First-principles data

HSEsol predicts that potassium zinc antimonide (KZnSb) in P6̄m2 has a theoretical band gap of 1.1 eV.
OFR2 predicts that BiAg₂SbO₂S₂ in Imma has a theoretical band gap of 0.4 eV.
HSE06 hybrid DFT predicts that the (100) facet of Ba-Ni-Ga compound BaNiGa₃ in I4mm (6.6 Å thick film) has a theoretical band gap of 0.0 eV.
DFT (PBEsol) predicts that the (0001) surface of NiSnO3 in R-3 (9.2 Å film) (remark: doubtful: two programs disagree under PBEsol) has a theoretical band gap of 0.0 eV.
HISS predicts that the (101̄1) facet of Pt-Ag compound Pt₂Ag in P3̄m1 (13.6 Å thick film) has a theoretical band gap of 0.0 eV.
PBEsol+DMFT gives vanadium oxide (V₂O₃) in C2/m a theoretical band gap of 0.0 eV. When V2O3 (phase not stated) is measured, the band gap is 0.6 eV (approximate, insulating phase below about 150 K).
HSE06 hybrid DFT predicts that a (001)-oriented RhAsTe surface in P2₁3 (12.3 Å thick film) has a theoretical band gap of 0.6 eV.
HSE06 hybrid DFT gives the (101̄1) facet of titanium selenide (Ti₂Se₃) in R3̄c (10.3 Å thick film) a theoretical band gap of 0.4 eV.
HSE06 hybrid DFT gives cadmium zinc selenide (Cd₅ZnSe₆) in P31m a theoretical band gap of 1.6 eV.
DFT-LDA predicts that Al₂Ag₂STe₃ in C2 has a theoretical band gap of 1.3 eV.
HSE06 hybrid DFT gives SrP3 in C2/m a theoretical band gap of 0.3 eV.
HSE06+D3(BJ) gives an isolated sheet of tantalum telluride (Ta₂Te₃) in C2/m (1 ML) a theoretical band gap of 0.0 eV.